Calculated properties

LAK on r2SCAN geometries run on reduced-density amorphous InGaZnO4 (ρ = 5.24 g cm⁻³), O atom (bonded to 3 In and 1 Zn; 3.76 Å from the defect) at an O vacancy holding one H (charge -1; as H on metal; the missing O was bonded to 1 In, 1 Ga and 1 Zn; nearest metals Ga at 1.8 Å, Zn at 2.1 Å, In at 2.3 Å, Zn at 2.9 Å and Zn at 3.2 Å) (remark: such values missed their lab check; a learned potential made the glass; it may ionize in a larger cell; metals trap two of the electrons, and in HSE06 such forms are almost never as stable as charge +1) finished: quadrupole coupling C_Q of ¹⁷O = 3.57 MHz
HSE06 on r2SCAN geometries run on amorphous oxide with a metal composition of In:Ga:Zn = 10:1:1, O atom (bonded to 4 In; 3.93 Å from the defect) at an O vacancy holding one H (charge -1; as H on metal; the missing O was bonded to 4 In; nearest metals In at 1.7 Å, In at 1.9 Å, In at 2.2 Å, In at 3.1 Å and In at 3.7 Å) (remark: such values missed their lab check; a learned potential made the glass; it may ionize in a larger cell; metals trap two of the electrons, and in HSE06 such forms are almost never as stable as charge +1) finished: quadrupole coupling C_Q of ¹⁷O = 1.88 MHz